Mg4Zn2In (R-3m); DFT (r2SCAN); 450 nm reflectance 78 %; 550 nm reflectance 83 %; 633 nm reflectance 81 %; 650 nm reflectance 81 %